Simulation summary

| formula | space group | theory | result |
|---|---|---|---|
| B2 TiOs | Pm-3m | r²SCAN | Ti-3d N(EF) per eV per Ti atom 0.16; Os-5d N(EF) per eV per Os atom 0.062 |
| UOs3B2 | P6/mmm | r²SCAN | U-6d N(EF) per eV per U atom 0.14; U-5f N(EF) per eV per U atom 0.81; Os-5d N(EF) per eV per Os atom 0.41; B-2p N(EF) per eV per B atom 0.036 |
| FeNiP4 | P2/m | r²SCAN | Fe-3d N(EF) per eV per Fe atom 0.23; Ni-3d N(EF) per eV per Ni atom 0.094; P-3p N(EF) per eV per P atom 0.11 |
| Ca3Mg5Ag | P-62m | r²SCAN | Ca-3d N(EF) per eV per Ca atom 0.90; Ag-4d N(EF) per eV per Ag atom 0.029 |
| WPd5Au4 | P4/mmm | r²SCAN | W-5d N(EF) per eV per W atom 0.92; Pd-4d N(EF) per eV per Pd atom 0.47; Au-5d N(EF) per eV per Au atom 0.13 |
| Ba2MoN3 | Cmce | r²SCAN | Ba-5d N(EF) per eV per Ba atom 0.45; Mo-4d N(EF) per eV per Mo atom 0.83; N-2p N(EF) per eV per N atom 0.14 |
| La2In3Sn3 | Pmmm | r²SCAN | La-5d N(EF) per eV per La atom 0.43; La-4f N(EF) per eV per La atom 0.14; In-5s N(EF) per eV per In atom 0.10; In-5p N(EF) per eV per In atom 0.31; Sn-5s N(EF) per eV per Sn atom 0.058; Sn-5p N(EF) per eV per Sn atom 0.35 |
| BaPtSn3 | I4mm | r²SCAN | Ba-5d N(EF) per eV per Ba atom 0.21; Pt-5d N(EF) per eV per Pt atom 0.21; Sn-5s N(EF) per eV per Sn atom 0.055; Sn-5p N(EF) per eV per Sn atom 0.33 |
| Ca8AuGa2 | C2/m | r²SCAN | Ca-3d N(EF) per eV per Ca atom 0.42; Au-5d N(EF) per eV per Au atom 0.020; Ga-4s N(EF) per eV per Ga atom 0.010; Ga-4p N(EF) per eV per Ga atom 0.61 |
| V4GeC2 | R-3m | r²SCAN | V-3d N(EF) per eV per V atom 0.98; Ge-4s N(EF) per eV per Ge atom 0.047; Ge-4p N(EF) per eV per Ge atom 0.14; C-2p N(EF) per eV per C atom 0.057 |
| Ti2Cd | I4/mmm | r²SCAN | Ti-3d N(EF) per eV per Ti atom 0.68; Cd-4d N(EF) per eV per Cd atom 0.007 |
| ScRhPd2 | P4/mmm | r²SCAN | Sc-3d N(EF) per eV per Sc atom 0.42; Rh-4d N(EF) per eV per Rh atom 1.52; Pd-4d N(EF) per eV per Pd atom 0.78 |
| Sr2IrIn2 | C2/m | r²SCAN | Sr-4d N(EF) per eV per Sr atom 0.37; Ir-5d N(EF) per eV per Ir atom 0.54; In-5s N(EF) per eV per In atom 0.040; In-5p N(EF) per eV per In atom 0.60 |
| Ag5Zn2 | C2/c | r²SCAN | Ag-4d N(EF) per eV per Ag atom 0.034; Zn-3d N(EF) per eV per Zn atom 0.004 |
| YZnGe2 | I4/mmm | r²SCAN | Y-4d N(EF) per eV per Y atom 0.27; Zn-3d N(EF) per eV per Zn atom 0.011; Ge-4s N(EF) per eV per Ge atom 0.025; Ge-4p N(EF) per eV per Ge atom 0.38 |
| MgHfRhCu | F-43m | r²SCAN | Hf-5d N(EF) per eV per Hf atom 0.98; Rh-4d N(EF) per eV per Rh atom 0.52; Cu-3d N(EF) per eV per Cu atom 0.14 |
| GaCr3S6 | P3m1 | r²SCAN | Ga-4s N(EF) per eV per Ga atom 0.004; Ga-4p N(EF) per eV per Ga atom 0.003; Cr-3d N(EF) per eV per Cr atom 0.10; S-3p N(EF) per eV per S atom 0.048 |
| Mg2PtZn | Pmmn | r²SCAN | Pt-5d N(EF) per eV per Pt atom 0.21; Zn-3d N(EF) per eV per Zn atom 0.006 |
| CaNiSi3 | I4mm | r²SCAN | Ca-3d N(EF) per eV per Ca atom 0.12; Ni-3d N(EF) per eV per Ni atom 0.25; Si-3p N(EF) per eV per Si atom 0.23 |
| YPd8P2 | C2/m | r²SCAN | Y-4d N(EF) per eV per Y atom 0.37; Pd-4d N(EF) per eV per Pd atom 0.30; P-3p N(EF) per eV per P atom 0.42 |
| Y2Zr2N3 | C2/m | r²SCAN | Y-4d N(EF) per eV per Y atom 0.37; Zr-4d N(EF) per eV per Zr atom 0.65; N-2p N(EF) per eV per N atom 0.057 |
| Sc3C2F | Immm | r²SCAN | Sc-3d N(EF) per eV per Sc atom 0.030; C-2p N(EF) per eV per C atom 0.024; F-2p N(EF) per eV per F atom 0.001 |
| SrMgGaGe2 | I-4m2 | r²SCAN | Sr-4d N(EF) per eV per Sr atom 0.27; Ga-4s N(EF) per eV per Ga atom 0.093; Ga-4p N(EF) per eV per Ga atom 0.24; Ge-4s N(EF) per eV per Ge atom 0.068; Ge-4p N(EF) per eV per Ge atom 0.41 |
| LaPd2 | Cmcm | r²SCAN | La-5d N(EF) per eV per La atom 0.61; La-4f N(EF) per eV per La atom 0.050; Pd-4d N(EF) per eV per Pd atom 0.12 |